Computed values

At the PBEsol level, Ge diffusing interstitially in gallium arsenide (GaAs) (path: the lowest for long-range travel, charge 0) (remark: the same calculation in r2SCAN missed its lab check) shows a volume of migration, defined as +∂Em/∂p of -1.9 Å3, a dE_m/dε for in-plane biaxial strain, (001) plane (ε > 0 in tension, min. over orientations) of 6 meV/%, a dE_m/dε for in-plane biaxial strain, (001) plane (ε > 0 in tension, max. over orientations) of 15 meV/%, a lower limit over orientations of the slope of hopping barrier versus tensile strain, uniaxial loading along [110] of -22 meV/% and a maximum strain derivative of the migration barrier over orientations, uniaxial stress along [110] (tensile strain positive) of 36 meV/%. According to r2SCAN, Pt diffusing interstitially in cubic yttrium oxide (path: the lowest for long-range travel, charge +2) (remark: a rival form or path lies close; not checked against measurements) has a volume of migration, defined as +∂Em/∂p of -3.5 Å3, a dE_m/dε for in-plane biaxial strain, (001) plane (ε > 0 in tension, min. over orientations) of -127 meV/%, a dE_m/dε for in-plane biaxial strain, (001) plane (ε > 0 in tension, max. over orientations) of 165 meV/%, a lower limit over orientations of the slope of hopping barrier versus tensile strain, uniaxial loading along [110] of -133 meV/% and a maximum strain derivative of the migration barrier over orientations, uniaxial stress along [110] (tensile strain positive) of 125 meV/%. At the r2SCAN level, migration of the P_Si–V_Si pair in zinc-blende silicon carbide (path: the lowest for long-range travel, charge 0) (remark: a rival form or path lies close; not checked against measurements) shows a volume of migration, defined as +∂Em/∂p of 9.3 Å3, a dE_m/dε for in-plane biaxial strain, (001) plane (ε > 0 in tension, min. over orientations) of -267 meV/%, a dE_m/dε for in-plane biaxial strain, (001) plane (ε > 0 in tension, max. over orientations) of 1 meV/%, a lower limit over orientations of the slope of hopping barrier versus tensile strain, uniaxial loading along [110] of -142 meV/% and a maximum strain derivative of the migration barrier over orientations, uniaxial stress along [110] (tensile strain positive) of 60 meV/%. At the HSE06 level, vanadium diffusing interstitially in monoclinic zirconia in P2_1/c, no. 14 (path: the lowest for long-range travel along one line, charge +2) (remark: a rival form or path lies close; not checked against measurements) shows a volume of migration, defined as +∂Em/∂p of 8.8 Å3. At the PBEsol level, migration of the S_O–V_O pair in zinc oxide (ZnO) (path: the lowest for long-range travel within one plane, charge +2) (remark: a rival form or path lies close; not checked against measurements) shows a volume of migration, defined as +∂Em/∂p of -5.1 Å3, a biaxial strain sensitivity of the activation energy for migration, (001) plane, tension positive of 74 meV/%, a lower limit over orientations of the slope of hopping barrier versus tensile strain, uniaxial loading along [100] of -18 meV/% and a maximum strain derivative of the migration barrier over orientations, uniaxial stress along [100] (tensile strain positive) of 82 meV/%. According to HSE06, vanadium diffusing interstitially in sinoite (disilicon dinitride oxide) (path: the lowest for long-range travel along one line, charge +2) (remark: a rival form or path lies close; not checked against measurements) has a volume of migration, defined as +∂Em/∂p of 7.0 Å3. At the PBEsol level, Ru diffusing interstitially in rhombohedral lanthanum aluminate in R-3c, no. 167 (path: the lowest for long-range travel, charge +1) (remark: rough, as the host's stress is far from linear; a rival form or path lies close; an unconfirmed saddle; depends on the cell's size; not checked against measurements) shows a volume of migration, defined as +∂Em/∂p of 4.1 Å3. According to PBEsol, Sn diffusing interstitially in aluminum arsenide (AlAs) (path: the lowest for long-range travel, charge +2) (remark: a rival form or path lies close; not checked against measurements) has a volume of migration, defined as +∂Em/∂p of -1.1 Å3, a dE_m/dε for in-plane biaxial strain, (001) plane (ε > 0 in tension, min. over orientations) of -13 meV/%, a dE_m/dε for in-plane biaxial strain, (001) plane (ε > 0 in tension, max. over orientations) of 40 meV/%, a lower limit over orientations of the slope of hopping barrier versus tensile strain, uniaxial loading along [110] of -58 meV/% and a maximum strain derivative of the migration barrier over orientations, uniaxial stress along [110] (tensile strain positive) of 46 meV/%. At the HSE06 level, C diffusing interstitially in hafnon (hafnium silicate) (path: the lowest for long-range travel along one line, charge +4) (remark: a rival form or path lies close; not checked against measurements) shows a volume of migration, defined as +∂Em/∂p of 0.9 Å3, a biaxial strain sensitivity of the activation energy for migration, (001) plane, tension positive of -13 meV/%, a lower limit over orientations of the slope of hopping barrier versus tensile strain, uniaxial loading along [100] of -107 meV/% and a maximum strain derivative of the migration barrier over orientations, uniaxial stress along [100] (tensile strain positive) of 94 meV/%. At the r2SCAN level, Ar diffusing interstitially in wurtzite beryllium oxide (path: the lowest for long-range travel, charge 0) (remark: a rival form or path lies close; not checked against measurements) shows a volume of migration, defined as +∂Em/∂p of -0.7 Å3, a biaxial strain sensitivity of the activation energy for migration, (001) plane, tension positive of -279 meV/%, a lower limit over orientations of the slope of hopping barrier versus tensile strain, uniaxial loading along [100] of -161 meV/% and a maximum strain derivative of the migration barrier over orientations, uniaxial stress along [100] (tensile strain positive) of 7 meV/%. According to PBEsol, Sn diffusing interstitially in gallium phosphide (GaP) (path: the lowest for long-range travel, charge +2) (remark: a rival form or path lies close; not checked against measurements) has a volume of migration, defined as +∂Em/∂p of -1.6 Å3, a dE_m/dε for in-plane biaxial strain, (001) plane (ε > 0 in tension, min. over orientations) of -13 meV/%, a dE_m/dε for in-plane biaxial strain, (001) plane (ε > 0 in tension, max. over orientations) of 54 meV/%, a lower limit over orientations of the slope of hopping barrier versus tensile strain, uniaxial loading along [110] of -22 meV/% and a maximum strain derivative of the migration barrier over orientations, uniaxial stress along [110] (tensile strain positive) of 44 meV/%. At the PBEsol level, migration of the Ga_Sc–V_Sc pair in cubic scandium oxide in Ia-3, no. 206 (path: the lowest for long-range travel, charge -3) (remark: a rival form or path lies close; not checked against measurements) shows a volume of migration, defined as +∂Em/∂p of -2.1 Å3, a dE_m/dε for in-plane biaxial strain, (001) plane (ε > 0 in tension, min. over orientations) of -26 meV/%, a dE_m/dε for in-plane biaxial strain, (001) plane (ε > 0 in tension, max. over orientations) of 128 meV/%, a lower limit over orientations of the slope of hopping barrier versus tensile strain, uniaxial loading along [110] of -51 meV/% and a maximum strain derivative of the migration barrier over orientations, uniaxial stress along [110] (tensile strain positive) of 92 meV/%.